When Pd (Fm-3m) is measured, the shear modulus is 43 GPa (polycrystal, coarse-grained, fully dense), the Young's modulus is 117 GPa (99.5% purity), the C11 is 227 GPa (fcc, 300 K), the C12 is 176 GPa (cubic, single crystal), the C44 is 71.2 GPa (single crystal) and the Poisson's ratio is 0.39 (296 K, annealed). We ran DFT-PBE on Pd in Fm-3m and found that its G$_{VRH}$ is 41.51 GPa, its Young's modulus (Voigt–Reuss–Hill average) is 115.1 GPa, its C$_{11}$ is 198.5 GPa, its C$_{12}$ is 153.8 GPa, its C$_{44}$ is 62.80 GPa and its Poisson's ratio ν$_{H}$ in the Hill approximation is 0.386.